DFT results

- CuIn2AsSe2 (I-4m2): r2SCAN unit cell dimension a 4.209 Å, c lattice constant 17.53 Å, theoretical density 5.624 g/cm³, mean NN distance 2.530 Å, shortest interatomic contact 2.440 Å
- Sc2NiGa (P4/mmm): PET-OMat-S (machine-learned potential) Voigt–Reuss–Hill shear modulus 47.27 GPa, polycrystalline Young's modulus (Hill) 121.1 GPa, single-crystal elastic constant C11 148.6 GPa, single-crystal elastic constant C12 62.71 GPa, single-crystal elastic constant C13 70.59 GPa, single-crystal elastic constant C33 124.3 GPa
- rhombohedral InSe2Y (R3m, #160), neutral interstitial O (O(i)), supercell size: 28 atoms, reference: pure elements: r2SCAN defect formation enthalpy ΔHf -2.47 eV
- VMo6 (R-3m): SevenNet-l3i5 (machine-learned potential) Voigt–Reuss–Hill shear modulus 40.42 GPa, polycrystalline Young's modulus (Hill) 115.2 GPa, single-crystal elastic constant C11 307.7 GPa, single-crystal elastic constant C12 228.4 GPa, single-crystal elastic constant C13 235.6 GPa, single-crystal elastic constant C33 300.2 GPa
- CaZnP (C2/m): HSE06 theoretical VBM–CBM gap 1.14 eV
- trigonal PtY3Zn2 (P-3m1, #164), neutral Y vacancy (V(Y)) (8-fold site), supercell size: 36 atoms: r2SCAN near-Fermi-level density of states (DOS, window half-width ≈ 0.4 eV) 0.585 states/eV per atom
- (110)-oriented tetragonal MoSi2W surface (P4mm, #99), t_film = 13.4 Å: r2SCAN specific surface energy 2.33 J m-2
- orthorhombic Cd3SeTe3Zn (Pmm2, #25), Al-for-Cd substitution (Al(Cd)) (next to 1 Se and 3 Te), on 1 of 12 sublattice sites: PET-OMat-S (machine-learned potential) ΔE_sub 0.23 eV
- tetragonal Al4As2PSb (I-42m, #121): r2SCAN ΔEf -0.55 eV/atom
- monoclinic PtS6SnV (Cm, #8), isolated sheet, 1 monolayer: HSE06+D3(BJ) maximum local spin moment 1.111 Bohr magnetons
- monoclinic Au3Ga2Y (C2/m, #12): r2SCAN ΔEf -0.59 eV/atom
- BaIrGa2 (P63/mmc), (10-10) surface, 7.4 Å film: PBEsol workfunction 3.31 eV
- trigonal Ba3MnO9Ti2 (P-3m1, #164), neutral O vacancy (V(O)) (next to 1 Mn and 1 Ti), supercell size: 30 atoms: PBEsol cell spin magnetic moment 8 Bohr magnetons, maximum local spin moment 3.133 Bohr magnetons
- (110)-oriented tetragonal Pb3Se4Sn surface (P4/mmm, #123), t_film = 6.1 Å: LDA CBM depth below vacuum 3.42 eV
- orthorhombic BCrW (Pnma, #62), neutral Cr-on-W antisite defect (Cr(W)), supercell size: 24 atoms: HSE06 near-Fermi-level density of states (DOS, window half-width ≈ 0.4 eV) 0.458 states/eV per atom
- rhombohedral AlCoMo3Nb3 (R3, #146): r2SCAN near-Fermi-level density of states (DOS, window half-width ≈ 0.4 eV) 0.820 states/eV per atom, near-EF spin polarization 9.87 %, maximum local spin moment 1.692 Bohr magnetons
- Ti5In (P-62m): r2SCAN cell volume per atom 17.9 Å³/atom
- (11-20)-oriented trigonal AuNiPdSn2 surface (P3m1, #156), t_film = 4.4 Å: r2SCAN (remark: doubtful) near-Fermi-level density of states (DOS, window half-width ≈ 0.2 eV) 0.541 states/eV per atom
- orthorhombic ClSSc (Pmmn, #59), isolated sheet, 1 monolayer: evGW0@PBEsol theoretical VBM–CBM gap 4.73 eV
- NiCuTe (F-43m), (110) surface, 8.2 Å film: HSE06 workfunction 4.93 eV
- orthorhombic Al5AsP2Sb2 (Imm2, #44), neutral As-on-Sb antisite defect (As(Sb)), supercell size: 70 atoms, reference: pure elements: r2SCAN defect formation enthalpy ΔHf -0.83 eV
- (010)-oriented orthorhombic CaIrSr2 surface (Pnma, #62), t_film = 4.8 Å: HSE06 workfunction 2.59 eV
- (111)-oriented cubic HoTl3 surface (Pm-3m, #221), t_film = 10.8 Å: PBEsol workfunction 3.72 eV
- (001)-oriented monoclinic IrO4Y surface (P2_1/c, #14), t_film = 10.8 Å: PBEsol specific surface energy 1.27 J m-2
- PScSr, (100)-cut slab, roughly 10 angstroms thick, using the ordered phase's crystallographic axes: HSE12s+SOC near-Fermi-level density of states (DOS, window half-width ≈ 0.2 eV) 0.544 states/eV per atom
- (110)-oriented tetragonal IrNi4Zn5 surface (P4/mmm, #123), t_film = 6.2 Å: LDA (remark: doubtful) near-Fermi-level density of states (DOS, window half-width ≈ 0.2 eV) 0.649 states/eV per atom
- orthorhombic Ag4CuLiMg2Sc8 (Imm2, #44): r2SCAN near-Fermi-level density of states (DOS, window half-width ≈ 0.4 eV) 0.892 states/eV per atom, alloy formation enthalpy from the Amm2 parent compounds Sc4Ag2MgCu and Sc4Ag2LiMg 0.730 meV/atom
- tetragonal AuFe2Zr3 (P4/mmm, #123): PBEsol (remark: without LO-TO splitting) highest optical phonon frequency at Γ 232 cm-1
- (010)-oriented orthorhombic copper(III) oxide surface (Fdd2, #43), t_film = 14.9 Å: HISS theoretical lowest direct bandgap 2.150 eV
- hexagonal SnTe8Zr3 (P6_3mc, #186), neutral native Te interstitial (Te(i)), supercell size: 24 atoms, reference: pure elements: PET-OMAD-S (machine-learned potential) defect formation enthalpy ΔHf -0.05 eV
- Ag4Cd2SnGeS8 (Pm): HSE06 theoretical VBM–CBM gap 1.64 eV
- tetragonal AlCuGa4Te8 (P-42m, #111), Si-for-Ga substitution (Si(Ga)), on 1 of 8 sublattice sites: LDA (remark: doubtful) cell spin magnetic moment 0.000 Bohr magnetons, maximum local spin moment 0.000 Bohr magnetons